Simulation summary

With r2SCAN, we obtain for Fe on Mo's site in Mo2N [I41/amd] (remark: not checked against measurements; the host's order may not be its lowest; the perfect host can distort, which makes this less sure; the ideal crystal is unstable in this method; may not be converged with the cell's size) a Fe impurity formation energy, referenced to bulk Fe and bulk Mo of 0.24 eV.

Calculations on interstitial Rh in borosilicate glass at 4 B : 15 Si (+3 charge state, Fermi level at the middle of the gap, averaged over supercells using the most stable site in each) with HSE06 on r2SCAN geometries (remark: not checked against measurements; the glass is a bond-switching model) yield an insertion energy relative to an isolated Rh atom of 5.56 eV.